Pb2FeSbO6 in No. 12 | r2SCAN | site magnetic moment (max.): 3.90 μ_B | magnetisation μ0M: 0.00 T | min(E_non-FM) − EFM: -57 meV per magnetic atom
Pd6Tl2B in No. 225 | r2SCAN | incompressibility: 146 GPa